DFT results

Pd6AlSb2 (palladium aluminum antimonide) (P-62m); r²SCAN; Pd 4d partial density of states at the Fermi level per eV per Pd atom 0.11; Al 3p partial density of states at the Fermi level per eV per Al atom 0.11; Sb 5s partial density of states at the Fermi level per eV per Sb atom 0.068; Sb 5p partial density of states at the Fermi level per eV per Sb atom 0.25
Sc5Cu2Al4 (Pbam); r²SCAN; Sc 3d partial density of states at the Fermi level per eV per Sc atom 0.88; Cu 3d partial density of states at the Fermi level per eV per Cu atom 0.11; Al 3p partial density of states at the Fermi level per eV per Al atom 0.24
Ba2IrNSb (P4/mmm); r2SCAN+rVV10; Ba 5d partial density of states at the Fermi level per eV per Ba atom 0.11; Ir 5d partial density of states at the Fermi level per eV per Ir atom 0.48; Sb 5s partial density of states at the Fermi level per eV per Sb atom 0.014; Sb 5p partial density of states at the Fermi level per eV per Sb atom 0.46; N 2p partial density of states at the Fermi level per eV per N atom 0.24
Ni-Pd-Pt compound Ni6Pd5Pt (Immm); r²SCAN; Ni 3d partial density of states at the Fermi level per eV per Ni atom 1.65; Pd 4d partial density of states at the Fermi level per eV per Pd atom 0.61; Pt 5d partial density of states at the Fermi level per eV per Pt atom 0.60